Calculated properties

We ran PBEsol on rescaled r2SCAN geometries on interstitial O paired with Mn substituting for Rh in Rh [Fm-3m] (cell with 108 lattice sites, defect–defect distance 4.19 Å, 1 bridging host atom, O 4-fold coordinated to Rh) (remark: not checked against measurements) and found that its pair binding energy (positive when binding is favorable) is 0.100 eV. We ran DFT (r2SCAN) on the Cl-O pair (Cl on Mo's site and interstitial O) in Mo [Im-3m] (108-site supercell, 2.36 Å apart, sharing no host neighbours, O beside 5 Mo) (remark: not checked against measurements; the interaction reaches far, so further shells and periodic images may matter) and found that its pair binding energy (positive when binding is favorable) is 2.047 eV. We ran RPBE on rescaled r2SCAN geometries on interstitial H paired with Mn substituting for Ru in Ru [P6<sub>3</sub>/mmc] (cell with 96 lattice sites, defect–defect distance 4.48 Å, 1 bridging host atom, H 6-fold coordinated to Ru) (remark: not checked against measurements; the functionals find different magnetic states) and found that its pair binding energy (positive when binding is favorable) is 0.008 eV. When Zr adatom on free-standing single-layer 1H-MoS<sub>2</sub> with a 21.8° tilt boundary of 5- and 7-fold rings containing Mo-Mo bonds is calculated with RPBE on r2SCAN+rVV10 geometries (remark: the same calculation in r2SCAN+rVV10 missed its lab check), the adsorption energy at the most stable site, relative to the isolated atom (positive = bound) is 5.92 eV, the energy at the penetration transition state, referenced to the free atom is -3.73 eV, the most favourable site energy, adatom on the perfect sheet taken as zero is -3.40 eV and the energy relative to an adatom on the pristine sheet at the transition state for passing through is -1.20 eV.